First-principles data

Task: estimate the PET-OMat-S+D3(BJ) (machine-learned potential) result for orthorhombic H4 O3 Sr1 (Pmc21, No. 26) ((100)-plane biaxial strain: +0.8%).
Answer: mean atomic volume 9.4 Å³/atom

Q: What does r2SCAN+D3(BJ) give for rhombohedral Al2 As1 P1 (R3m, No. 160)?
A: The mean atomic volume is 21.4 Å³/atom.